First-principles data

post-perovskite CaO3Ru | r2SCAN meta-GGA | formation energy from the elements -2.05 eV/atom
YAP (AlO3Y) | MACE-MPA-0+D3(BJ) (machine-learned potential) | formation energy from the elements -3.58 eV/atom [experiment: formation enthalpy -1813.4 kJ/mol (perovskite, 298 K)]
ordered Ga0.5Al0.5BP2 [#6] | DFT (PBEsol) (remark: without LO-TO splitting) | top zone-centre optical mode 714 cm-1
Ca6S5Se [#12] | DFT (PBEsol) | mean high-frequency relative permittivity 5.317 | directionally averaged long-wavelength refractive index 2.306